{"formula": "H-covered Ge(001)-2×1", "case": "reaction CH3(g) + H* → CH4(g) (abstraction by a radical) at a surface Ge atom, cell cross-section 2.56 nm² parallel to the surface", "xc": "transition-state theory on HSE06-D3(BJ)//r2SCAN+rVV10", "remark": "r2SCAN+rVV10 missed its lab check on barriers", "log10 of the rate of crossing the barrier in s⁻¹ (from the gas at 1 Torr, per free site, 300 °C)": 4.6, "log10 of the rate of crossing the barrier in s⁻¹ (from the gas at 1 Torr, per free site, 400 °C)": 4.6, "log10 of the rate of crossing the barrier in s⁻¹ (from the gas at 1 Torr, per free site, 500 °C)": 4.5}
{"formula": "4H-SiC(0001) with hydrogen surface termination", "case": "reaction Cl(g) + H* → HCl(g) (abstraction by a radical) at a surface Si atom, calculated in a cell of 0.98 square nanometers", "xc": "r2SCAN+rVV10", "zero-point correction to the reaction energy (from the separated reactants to the separated products) [eV]": -0.05}
{"formula": "amorphous Ga-Zn oxide (Ga:Zn = 1:2)", "case": "O atom (bonded to 1 Ga and 3 Zn; 2.89 Å from the defect) at an O vacancy (charge +2; the missing O was bonded to 1 Ga and 3 Zn; nearest metals Zn at 2.3 Å, Zn at 2.8 Å, Zn at 3.3 Å, Zn at 3.3 Å and Zn at 3.6 Å)", "xc": "r²SCAN", "remark": "not checked against measurements; a learned potential made the glass; includes a lasting rearrangement of the glass; without the cell's charged background, about 0.2 eV higher per unit of positive charge; with the core hole its sign may differ", "initial-state O 1s binding-energy shift (relative to its element's mean in the defect-free film) [eV]": -0.09, "initial-state O 1s binding-energy shift (relative to the same atom without the defect) [eV]": 0.32}
{"formula": "gallium nitride", "case": "defect pair of a substitutional boron impurity at the gallium site and beryllium in an interstitial position, charge +2, Cs symmetry, local vibrational mode: the 7th highest of 13, mostly of atoms other than the defect's B and Be, in a phonon gap", "xc": "r²SCAN", "share of the mode's kinetic energy (on an N 1.55 Å from the defect's B)": 0.03}
{"formula": "titanium diboride", "sg": "No. 191", "case": "magnesium impurity atoms dissolved, rich limits from the elemental reference phases or the onset of spontaneous vacancy formation, neglecting secondary compound phases", "xc": "r²SCAN", "remark": "not checked against measurements; may not be converged with the cell's size; this route is in doubt", "equilibrium activation energy of diffusion as an interstitial, from its most stable site (Ti-rich) [eV]": 9.46, "equilibrium activation energy of diffusion as an interstitial, from its most stable site (B-rich) [eV]": 12.82}
{"formula": "aluminum nitride", "case": "substitutional cobalt impurity at the aluminum site, charge 0, spin 2, about Cs symmetry, nucleus: N with 3 Al at 1.88 Å and 1 Co at 1.96 Å, 1.96 Å from the atom with the most spin", "xc": "HSE06", "isotropic ¹⁴N hyperfine coupling a [MHz]": 5.96, "axial ¹⁴N hyperfine coupling b (A∥ = a + 2b) [MHz]": 1.57, "quadrupole coupling eQVzz/h of ¹⁴N [MHz]": 0.76, "field-gradient asymmetry η": 0.52, "net spin on the atom (in its Voronoi cell) [electrons]": 0.185, "net s spin on the atom (in its PAW sphere) [electrons]": 0.010}
{"formula": "(2×2)-O/Ir(111), 0.25 ML in fcc hollow sites", "case": "band of the bend of CH bonded to two C and Ru (mixed with the skeletal bend at CH bonded to two C and Ru; the 6th highest in wavenumber of 6 such; 5 modes per cell) at the reacting site after the step RuCp2 → Ru(C5H5)* + C5H5*, cell covering 1.0 square nanometres", "xc": "PBEsol", "remark": "such values missed their lab check in r2SCAN+rVV10; the product may have lower forms", "harmonic wavenumber (intensity-weighted mean) [cm-1]": 786}
{"formula": "bare WC(0001), ending in W", "case": "ordered monolayer of the thiol C10H5F17S (R-SH → RS* + ½ H2, R = 1H,1H,2H,2H-perfluorodecyl), 2.28 molecules per nm², 1 per cell", "xc": "optB88-vdW on rev-vdW-DF2 geometries", "remark": "not checked against measurements", "reaction energy per molecule (from the uncoated surface and the gas, negative if favourable) [eV]": -3.61}
{"formula": "Ni2Al3", "sg": "P-3m1", "case": "Au on Al's site, the lowest of the inequivalent sites", "xc": "optB86b-vdW on r2SCAN geometries", "remark": "not checked against measurements", "solution energy (against bulk Au and bulk Al) [eV]": 1.02}
{"formula": "ruthenium monosilicide", "sg": "No. 221", "case": "vacancy-assisted cadmium migration, substitutional on the Ru site, paired with V_Ru", "xc": "r²SCAN", "remark": "not checked against measurements; activation energies built on it missed their lab check", "migration barrier (in all three dimensions) [eV]": 3.64, "top of the highest hop in which the guest moves (above the lowest guest-vacancy pair) [eV]": 3.64}
{"formula": "bixbyite In2O3(111) with a bridging hydroxyl coverage of 3.4 OH/nm²", "case": "reaction O-InMe2* + O → O-InOMe* + Me (ligand's substitution by a radical; following O-H* + InMe3 → O-InMe2* + CH4; the grafted In is bonded to one O and one OH of the surface), cell cross-section 1.78 nm² parallel to the surface", "xc": "r2SCAN+rVV10", "remark": "not checked against measurements; no saddle was found", "activation barrier (from the start of the path) [eV]": 0.00, "overall barrier (largest rise from any state to a later one, desorption included) [eV]": 0.35}
{"formula": "Pca2₁ ZrO2 with an uncompensated oxygen-vacancy concentration of 1.56% of the O sublattice", "case": "clamping: polar-phase (001) plane at +2% biaxial strain, orientation: lowest in energy for this phase, cell: Zr32O63", "xc": "LDA", "remark": "not checked against measurements", "energy relative to the polar Pca21 film [meV per formula unit]": -6.6}
{"formula": "one Sr atom on free-standing monolayer 1H-MoS2 with Re in place of one Mo", "case": "at the transition state for passing through", "xc": "r2SCAN+rVV10", "shortest Sr-Mo distance [Å]": 2.66, "deformation energy of the sheet [eV]": 8.48}
{"formula": "H interstitial near the interface of SiO2 on the (0001) and (000-1) faces of 4H-SiC, model 3", "case": "4.7 Å into the 4H-SiC from interface 2, the C face, (000-1), of 4H-SiC against SiO2, bonded to 1 C at charge +1, bonded to 3 Si at charge -1, Fermi level at the VBM of 4H-SiC, against H2 molecules", "xc": "r²SCAN", "remark": "one site in one model; not checked against measurements", "formation energy (charge +1) [eV]": 1.06, "formation energy (charge 0) [eV]": 2.98, "formation energy (charge -1) [eV]": 3.91}
{"formula": "inward hopping of H at the Pd (111) facet", "case": "9 H adatoms per cell (15.1 per nm²), the least tightly bound one going from its lowest-energy adsorbed state to its lowest-energy absorbed state up to 2.15 Å deep, the rest staying on the surface", "xc": "rev-vdW-DF2", "remark": "not checked against measurements", "overall barrier (without zero-point energy) [eV]": 0.49, "zero-point correction to the barrier [eV]": 0.01, "rate prefactor (300 °C) [s⁻¹]": 9.1e+12}
{"formula": "ordinary-density a-SiO2 constructed with a bond-switching algorithm", "case": "one Xe atom", "xc": "r2SCAN+rVV10", "remark": "not checked against measurements; the glass is a bond-switching model", "barrier to permeation (highest point of the easiest path through the glass, relative to the free gas, median over 5 cells) [eV]": 2.48, "barrier to permeation with zero-point energy (highest point of the easiest path through the glass, relative to the free gas, median over 5 cells) [eV]": 2.49, "barrier to diffusion (highest point of the easiest path through the glass, relative to the lowest site, median over 5 cells) [eV]": 2.65, "barrier to diffusion with zero-point energy (highest point of the easiest path through the glass, relative to the lowest site, median over 5 cells) [eV]": 2.67}
{"formula": "hafnium silicate", "sg": "No. 141", "case": "bromine in an interstitial position, at the energy minimum of the migration path", "xc": "PBEsol", "remark": "a rival form or path lies close; not checked against measurements", "relaxation volume (charge +1, Fermi level at the valence band top) [Å³]": 14.0, "relaxation volume (charge +1, Fermi level at the conduction band bottom) [Å³]": 17.7}
{"formula": "clean GaSb(110) surface", "case": "reaction In(CH3)3(g) → In(CH3)2* + CH3* (dissociative adsorption; In(CH3)2 goes to the Sb atom and CH3 to the Ga atom) at two bonded surface atoms (bare Ga and bare Sb), cell cross-section 1.58 nm² parallel to the surface", "xc": "r2SCAN+rVV10", "length of the new In-Sb bond in the product [Å]": 2.83, "length of the new C-Ga bond in the product [Å]": 1.98}
{"formula": "H atom on the mixed Al/Rh-terminated RhAl(110) surface bearing 7.9 CH3/nm²", "case": "1.01 nm² of surface per periodic cell", "xc": "rev-vdW-DF2", "shortest bond from adsorbate H to surface Rh [Å]": 1.77, "shortest bond from adsorbate H to surface Al [Å]": 1.86}
{"formula": "indium gallium zinc oxide", "sg": "No. 160", "case": "substitutional chromium impurity at the zinc site, ordered model, q = +2, spin moment 2 μ_B", "xc": "PBEsol (partly with r2SCAN force constants) + T-matrix", "remark": "not checked against measurements; the defect's scattering is probably a little low; a charged defect's resonance can depend on the cell's size; leaves out scattering by the defect's spin or reorientation; the real, disordered material conducts heat much less well", "lowest resonant phonon-scattering frequency (sharp or broad, from the scattering phase shifts) [THz]": 2.4}
{"formula": "reaction CoCp(CO)2(g) + 2 SiH3N(CH3)2(g) → CoSi2(s) + CpH(g) + 2 HN(CH3)2(g) + 2 CO(g) + 3/2 H2(g)", "xc": "RPBE//rev-vdW-DF2", "remark": "this method missed its lab check, putting depositions too far uphill", "electronic reaction energy [eV]": 0.35, "reaction free energy with each gas at 1 bar (200 °C) [eV]": -1.73, "reaction free energy with each gas at 1 bar (300 °C) [eV]": -2.16, "reaction free energy with each gas at 1 bar (400 °C) [eV]": -2.58}
{"formula": "non-crystalline In-Zn oxide of metal composition In:Zn = 5:1", "case": "O atom (of a hydroxyl; neighbours Zn at 2.04 Å (which has 5 O), In at 2.23 Å (5 O), In at 2.36 Å (6 O); H at 0.992 Å; 0.99 Å from the defect) at interstitial H (charge +1; as a hydroxyl; nearest metals Zn at 2.4 Å, In at 2.6 Å, Zn at 2.7 Å, In at 2.7 Å and In at 2.8 Å), 1 eV broadening applied, energy calibrant: measured ZnO peak", "xc": "r2SCAN with a full core hole", "remark": "not checked against measurements; a learned potential made the glass", "peak cross-section of the O K-edge absorption (the only peak) [Mb]": 1.39}
{"formula": "amorphous La2Si2O7", "case": "reaction Si-O + H2 → Si-H + H-O of one molecule with one Si-O bond, at one 1.63 Å bond picked as typical, with the attacked Si bonded to 4 O, and the leaving O to 1 Si and 2 La at angles of 103° and 134° to the bond, in the product", "xc": "r2SCAN+rVV10", "remark": "a learned potential made the glass; other bonds change too", "Bader charge of the attacked Si [e]": 3.11, "Bader charge of the leaving O [e]": -1.34, "Bader charge of the molecule's attacking H [e]": -0.70, "Bader charge of the transferred H [e]": 0.63}
{"formula": "O vacancy with added H near the amorphous SiO2/amorphous InGaZnO4 interface", "case": "2.2 Å from interface 2 on the amorphous InGaZnO4 side", "xc": "r²SCAN", "remark": "one site in one model; includes a wider rearrangement of the stack; an unsure charge correction; a lower structure may be missing; the passivant doesn't stay bonded at the defect; binding against interstitial H probably comes from the glass's unlike sites, not an attraction; not checked against measurements", "binding energy (positive if bound) relative to interstitial H 6.0 Å into the amorphous InGaZnO4 (Fermi level at mid-gap of amorphous InGaZnO4) [eV]": 0.51}
{"formula": "fluorinated monoclinic HfO2(-111), with 18.3 F per nm²", "case": "F atom (bonded to W; F-W 1.83 Å; one of 4 alike) of intact adsorbed WF6, coverage 0.76 per nm²", "xc": "r2SCAN ΔSCF on r2SCAN+rVV10 geometries", "remark": "not checked against measurements; the surface is metastable, as it has a lower form; a bond of the surface opens", "core-level F 1s binding-energy shift (relative to F bonded to W in gaseous WF6) [eV]": -0.12, "initial-state part of the F 1s shift (relative to F bonded to W in gaseous WF6) [eV]": 0.98, "final-state (screening) part of the F 1s shift (relative to F bonded to W in gaseous WF6) [eV]": -1.10}
{"formula": "CHOH on N(CH3)2/Mo(321) at a precoverage of 3.6 N(CH3)2/nm²", "case": "1.11 nm² of surface per periodic cell", "xc": "optB88-vdW//rev-vdW-DF2", "remark": "the same calculation in rev-vdW-DF2 missed its lab check on clean surfaces; an adsorbed state may be short-lived", "formation energy (against CH4(g), H2O(g) and H2(g)) [eV]": 1.32, "change in adsorption energy from the clean surface (positive if weaker) [eV]": 0.39}
{"formula": "gaseous CH2CCHNCH2", "case": "p = 10 Pa, p(N2) = 100 Pa", "xc": "unimolecular rate theory on PBE0-D3(BJ)", "remark": "the same calculation in ωB97M-V missed its lab check on main-group rates; faster routes may be missing", "log10 of an upper bound on the total one-step unimolecular decomposition rate in s⁻¹ (100 °C)": -18.9, "log10 of an upper bound on the total one-step unimolecular decomposition rate in s⁻¹ (200 °C)": -11.2, "log10 of an upper bound on the total one-step unimolecular decomposition rate in s⁻¹ (300 °C)": -6.3, "log10 of an upper bound on the total one-step unimolecular decomposition rate in s⁻¹ (400 °C)": -3.1, "temperature at which an upper bound on the total one-step unimolecular decomposition rate reaches 0.01 s⁻¹ [°C]": 445}
{"formula": "gaseous BCl2(Me-amd)", "case": "name: dichloro(N,N'-dimethylacetamidinato)borane", "xc": "binary-encounter-Bethe (BEB) theory on Hartree-Fock orbitals with an ωB97M-V threshold", "remark": "this method missed its lab check", "peak total electron-impact ionization cross section [Å²]": 21.3}
{"formula": "cubic Y2O3", "sg": "Ia-3", "case": "interstitial Co", "xc": "DD-RSH-CAM", "remark": "a lower state may be missing; less sure for a partly filled d or f shell; a charge may not be stable; the carriers may be the host's own; the host's gap may be too wide; this method missed its lab check", "transition level above valence band (+4/+3) [eV]": 0.70, "transition level below conduction band (+4/+3) [eV]": 6.38}
{"formula": "HfO2 (polar orthorhombic Pca2₁) doped with Y on 6.25% of the cation sublattice and charge-balanced by vacancies on 1.56% of O sites", "case": "(111) film under +3% biaxial strain, one quasirandom Hf30Y2O63 supercell, lowest of the unconstrained polarization-reversal paths found, 32 f.u. reversed", "xc": "r2SCAN+rVV10", "volume per cation site (at the transition state) [Å³]": 34.38, "calculated band gap (at the transition state) [eV]": 4.14}
{"formula": "amorphous In-Ga oxide (In:Ga = 1:1)", "case": "O atom (neighbours In at 2.05 Å (which has 4 O), In at 2.19 Å (5 O), In at 2.22 Å (6 O)), defect-free, quenched sample 6, 1 eV broadening, energy scale calibrated to ZnO's measured peak", "xc": "r2SCAN with half a core hole", "remark": "not checked against measurements; a learned potential made the glass", "peak cross-section of the O K-edge absorption (1st of 4 peaks) [Mb]": 0.95, "peak cross-section of the O K-edge absorption (2nd of 4 peaks) [Mb]": 0.91, "peak cross-section of the O K-edge absorption (3rd of 4 peaks) [Mb]": 1.03, "peak cross-section of the O K-edge absorption (4th of 4 peaks) [Mb]": 0.44}
{"formula": "substitutional Mo on the Al site near the interface of amorphous Al2O3 on monolayer MoS2", "case": "at a depth of 2.3 Å in amorphous Al2O3 from interface 1, 4-fold coordinated by O", "xc": "TASK", "remark": "one site in one model; shallow levels aren't counted; includes a wider rearrangement of the stack", "stable charge with the Fermi level at the VBM of monolayer MoS2 [e]": 3, "stable charge with the Fermi level at the CBM of monolayer MoS2 [e]": 1}